GaBAl4N6 [Cm] | DFT (LDA) (remark: doubtful: it includes the strain energy of another functional's geometry) | mixing energy relative to GaAl2N3 and BAl2N3 in the Cm structure 58.95 meV/atom